Crystal & Symmetry & Case & Functional & Result \\
\hline
Al$_{3}$Ti & I4/mmm & unsupported Ø 1.33 nm nanowire with [110] axial orientation, made, D022 structure, 48 atoms per repeat, as Al36Ti12 & r2SCAN meta-GGA & share of the bulk's bonds lost in the ideal cut (bonds of up to 3.24 Å) 19 %; share of undercoordinated atoms in the ideal cut 58 % \\
Al3Sc & Pm-3m & free-standing 2.03 nm diameter [110] nanowire, 110 atoms per repeat, as Al82Sc28 & r2SCAN meta-GGA & share of the bulk's bonds lost in the ideal cut (bonds of up to 3.47 Å) 13 %; share of undercoordinated atoms in the ideal cut 42 % \\